At the MS1 level, an Ag substitutional on Pb (Ag_Pb) in Pb₆YSr [Fm3̄m] (1 in 24) shows a density of states within about 0.4 eV of the Fermi energy of 0.427 states/eV per atom. According to GAM, the neutral Sn self-interstitial (Snᵢ) in Sn₃Ge₂ [I4̄m2] (30-atom cell) has a density of states within about 0.4 eV of the Fermi energy of 0.131 states/eV per atom. According to mTASK, V₃CaSb₄ [Fmmm] has a density of states within about 0.4 eV of the Fermi energy of 0.689 states/eV per atom. According to MS1, Ga₂ZnPd₄Sc [Immm] has a density of states within about 0.4 eV of the Fermi energy of 0.355 states/eV per atom. At the v2-sregTM level, a Bi substitutional on Co (Bi_Co) in CsCl-type CoTi (1 in 16) shows a density of states within about 0.4 eV of the Fermi energy of 0.836 states/eV per atom, a spin polarisation in the vicinity of the Fermi level of 57.92 %, a M_tot per cell of 16.09 Bohr magnetons and a highest spin moment of any atom of 1.284 Bohr magnetons. At the SCAN+rVV10 level, AgRuLa₂C [P4/mmm] shows a density of states within about 0.4 eV of the Fermi energy of 0.481 states/eV per atom. At the GFN1-xTB (tight binding) level, a neutral S vacancy (Vac_S) (site 2 of 4) in VMoW₂S₈ [Imm2] (24-atom cell) (remark: doubtful: it relaxed to a cell whose proportions differ from the given one's by over 8%) shows a density of states within about 0.4 eV of the Fermi energy of 0.572 states/eV per atom. At the GGA-PBEsol level, NiIr₃ [Fmmm] shows a density of states within about 0.4 eV of the Fermi energy of 1.192 states/eV per atom.